Simulation summary

| compound | case | functional | remark | energy relative to the wurtzite phase [meV per formula unit] |
|---|---|---|---|---|
| NaCl-type AlN with Sc substituting 41.7% of the cations | 0 GPa, Al28Sc20N48 quasirandom supercell, single configuration | DFT-r2SCAN | the same calculation in r2SCAN+rVV10 missed its lab check | 86.4 |
| NaCl-type Al0.75Sc0.25N with Hf on 18.8% of cation sites, compensated by 6.25% cation-site vacancies | 0 GPa, Al24Sc12Hf9N48 quasirandom supercell, single configuration | DFT-r2SCAN | the same calculation in r2SCAN+rVV10 missed its lab check | 32.4 |
| zb-Al0.75Sc0.25N:Lu with Lu on 12.5% of cation sites | 0 GPa, Al30Sc12Lu6N48 quasirandom supercell, single configuration | r2SCAN+rVV10 | not checked against measurements | 123.5 |
| rock salt GaN with Sc on 33.3% of the cation sites | stress-free, one quasi-random Ga32Sc16N48 cell | HSE06 on r2SCAN+rVV10 geometries | the same calculation in r2SCAN+rVV10 missed its lab check | 427.0 |
| zb-GaN:Nd with Nd on 33.3% of cation sites | 0 GPa, Ga32Nd16N48 quasirandom supercell, single configuration | DFT (LDA) | not checked against measurements; sensitive to the k-mesh or electronic state | 50.6 |
| sphalerite-type AlN with Ca and Ti occupying 4.17% and 4.17% of the cation sublattice, respectively | 0 GPa, Al44Ca2Ti2N48 quasirandom supercell, single configuration | r2SCAN+rVV10 | not checked against measurements | 69.0 |
| La-substituted Al0.83Sc0.17N in the layered hexagonal phase, kept flat, with La at 16.7% cation-site occupancy | 0 GPa, Al32Sc8La8N48 quasirandom supercell, single configuration | DFT-r2SCAN | not checked against measurements | 222.6 |
| sphalerite-type AlN with Mg and Zr occupying 12.5% and 12.5% of the cation sublattice, respectively | 0 GPa, Al36Mg6Zr6N48 quasirandom supercell, single configuration | r2SCAN+rVV10 | not checked against measurements | 56.1 |
| rock salt AlN with B on 12.5% of the cation sites | stress-free, one quasi-random Al42B6N48 cell | r2SCAN+rVV10 | this method missed its lab check | 403.7 |
| magnesium and zirconium co-doped GaN, hexagonal BN-like polymorph with planarity enforced, 16.7% and 16.7% of cation sites respectively | 0 GPa, Ga32Mg8Zr8N48 quasirandom supercell, single configuration | DFT-PBEsol | not checked against measurements | 210.9 |
| NaCl-type AlN with In substituting 33.3% of the cations | 0 GPa, Al32In16N48 quasirandom supercell, single configuration | HSE06 on r2SCAN+rVV10 geometries | the same calculation in r2SCAN+rVV10 missed its lab check | 560.3 |
| NaCl-type Al0.75Sc0.25N with Ge on 6.25% of cation sites, compensated by 2.08% cation-site vacancies | 0 GPa, Al32Sc12Ge3N48 quasirandom supercell, single configuration | r2SCAN+rVV10 | this method missed its lab check | 178.0 |
| layered hexagonal (held flat) GaN with Mg on 25% of the cation sites and Nb on 12.5% of the cation sites | stress-free, one quasi-random Ga30Mg12Nb6N48 cell | r2SCAN+rVV10 | not checked against measurements | 206.3 |
| layered hexagonal (held flat) GaN with Sc on 16.7% of the cation sites, with the dopants filling adjacent basal planes in turn | stress-free, Ga40Sc8N48 cell | r2SCAN+rVV10 | not checked against measurements | 360.2 |
| zinc blende AlN with La on 16.7% of the cation sites | stress-free, one quasi-random Al40La8N48 cell | r2SCAN+rVV10 | not checked against measurements | 55.9 |
| zinc blende GaN with Ca on 4.17% of the cation sites and Hf on 4.17% of the cation sites | stress-free, one quasi-random Ga44Ca2Hf2N48 cell | r2SCAN+rVV10 | not checked against measurements | 34.2 |